DFT results

[r²SCAN+rVV10//rev-vdW-DF2] reaction Ni(CH2CHCH2)(Cp)* → Ni(cyclo[CCHCHCHCH])(CH2CHCH2)* + H* on Si-terminated NiSi2(111) precovered with 5.2 H per nm², slab cell with a surface area of 1.15 nm² (remark: the same calculation in rev-vdW-DF2 missed its lab check on clean surfaces' barriers; DFT didn't follow the whole path): activation barrier from the adsorbed reactant = 0.99 eV, energy of the transition state relative to the gas-phase reactant = -0.77 eV, energy of the transition state less that on the clean surface, both relative to the gas = 0.06 eV
[RPBE//rev-vdW-DF2] reaction Sc(cyclo[C(CH2)CHCHCHCH])(MeCp)2* → Sc(MeCp)2* + cyclo[C(CH2)CHCHCHCH]* on Al/Sc-terminated Al3Sc(111) (remark: a bond is so stretched that an adsorbate may be little more than its pieces; an adsorbate's ring lies on the surface, and has nearly left its metal; the surface itself rearranges): activation barrier from the adsorbed reactant = 0.12 eV
[optB88-vdW//rev-vdW-DF2] reaction AlH3(N(CH3)3)* → AlH2(N(CH3)3)* + H* on Al/Ni-terminated NiAl(110) precovered with 3.0 (EtCp) per nm², slab cell with a surface area of 1.64 nm² (remark: the same calculation in rev-vdW-DF2 missed its lab check on clean surfaces' barriers): activation barrier from the adsorbed reactant = 0.12 eV
[optB88-vdW//rev-vdW-DF2] reaction Rh(acac)(CO)₂* → Rh(CH₃C(O)CHC(CH₂)O)(CO)₂* + H* on Rh(111) precovered with 3.8 CO per nm², 1.57 nm² cell, acac: acetylacetonate (remark: the same calculation in rev-vdW-DF2 missed its lab check on clean surfaces' barriers): activation barrier from the adsorbed reactant = 0.54 eV, energy of the transition state relative to the gas-phase reactant = -3.05 eV, energy of the transition state less that on the clean surface, both relative to the gas = -0.20 eV
[rev-vdW-DF2] the reaction SiCl2F* → SiCl2* + F* on Co/Si-terminated CoSi2(110) (remark: this method missed its lab check): activation barrier from the adsorbed reactant = 0.47 eV
[rev-vdW-DF2] SiCl₄(ads) → SiCl₃(ads) + Cl(ads) over Cl-precovered (6.8 per nm²) Co/Si-terminated CoSi(100), slab cell with a surface area of 1.17 nm² (remark: this method missed its lab check on clean surfaces' barriers; the surface itself rearranges; the layer rearranges into a higher form than its reference, and a lower one may exist; DFT didn't follow the whole path): activation barrier from the adsorbed reactant = 1.79 eV, energy of the transition state relative to the gas-phase reactant = 1.43 eV
[rev-vdW-DF2] the reaction Ir(MeCp)(cod)* → Ir(cod)* + (MeCp)* on Ir(111) precovered with 7.4 O per nm², 1.61 nm² cell, cod: 1,5-cyclooctadiene (remark: this method missed its lab check on clean surfaces' barriers; includes a transfer of charge that depends on the cell, and is probably overstated; DFT didn't follow the whole path): activation barrier from the adsorbed reactant = 1.43 eV
[rev-vdW-DF2] SiFI₃(ads) → SiI₃(ads) + F(ads) on C54-TiSi₂(131) (Si/Ti termination, a < b < c) (remark: this method missed its lab check; an adsorbate has partly split; close to its periodic image, so may depend on the cell's size; the path may rise further; it probably has a faster way to split; only an estimate, as no saddle converged): activation barrier from the adsorbed reactant = 0.61 eV